{"compound": "elemental rhodium", "system": "thin (111)-oriented layer, around 11 Å in thickness", "method": "SCAN", "work function [eV]": 5.16}
{"compound": "CoFe2(010) slab", "space_group": "Fmmm, #69", "system": "6.0 Å thick film", "method": "DFT-PBEsol", "work function [eV]": 5.00}
{"compound": "MoW2Si6(110) slab", "space_group": "Fmmm, #69", "system": "5.9 Å thick film", "method": "DFT-PBE", "work function [eV]": 4.70}
{"compound": "Sb2Se2Te", "system": "neutral V_Sb defect (next to 3 Se and 3 Te) in a sheet, 35 atoms per supercell", "method": "DFT (LDA)", "remark": "doubtful", "work function [eV]": 5.20}